Calculated properties

Within SOGGA11, In2AlGa3As6 in P1 is found to have a volume of 25 Å3/atom. Within r2SCAN, Rb4STe in R-3m is found to have a volume of 45 Å3/atom.